When Mo(CH2CHCH2)(ad) + H(ad) → Mo(ad) + CH3CHCH2(ad) on Mo(110) is calculated with harmonic transition-state theory on rev-vdW-DF2 (remark: this method missed its lab check on barriers), the log10 of the forward rate constant in s⁻¹ (200 °C, per site at unit coverages) is 0.2, the log10 of the forward rate constant in s⁻¹ (300 °C, per site at unit coverages) is 2.6, the log10 of the forward rate constant in s⁻¹ (400 °C, per site at unit coverages) is 4.2 and the log10 of the backward rate constant in s⁻¹ (300 °C, per site at unit coverages) is 8.0.
When H2S adsorbed on bare Rh(111) (coverage 1.01 per nm², intact) is calculated with r2SCAN+rVV10 (remark: this method missed its lab check; at best metastable, as a reacted form is lower in r2SCAN+rVV10), the adsorption energy (negative if bound) is -1.20 eV.